| Crystal | Case | Method | Remark | Result |
|---|---|---|---|---|
| CHC(C)C on the (10-15) surface of ruthenium | - | RPBE//rev-vdW-DF2 | the same calculation in rev-vdW-DF2 missed its lab check | formation energy (against CH4(g) and H2(g)) 6.56 eV |
| COOH on the (111) surface of molybdenum | - | r2SCAN+rVV10//rev-vdW-DF2 | the same calculation in rev-vdW-DF2 missed its lab check | formation energy (against H2O(g), CH4(g) and H2(g)) 0.54 eV |
| N on O's site in amorphous InGaZnO4 | at an O site originally bonded to Ga at 1.84 Å, Zn at 1.96 Å, In at 2.19 Å, Fermi level at the conduction band minimum, against ½N2 and ½O2 | HISS | a learned potential made the glass; not checked against measurements, and a related check on crystals missed; a single hole may be bound too weakly; one site in one model | formation energy (charge 0) 4.54 eV |
| CH2CH adsorbed on Ir(111) precovered with 7.8 CH per nm² | 1.03 nm² cell | RPBE//rev-vdW-DF2 | the same calculation in rev-vdW-DF2 missed its lab check on clean surfaces | formation energy (against CH4(g) and H2(g)) 2.71 eV |
| cyclo-CH(O)CHCHCHCH adsorbed on Rh(211) | - | rev-vdW-DF2 | this method missed its lab check | formation energy (against H2O(g), CH4(g) and H2(g)) 4.48 eV |